First-principles data

compound; space group; system; functional; surface formation energy [J/m2]
Ga2Ag3Au8; Cmmm; (1 1 0) slab, 20.9 Å thick; PET-OMat-S (machine-learned potential); 0.7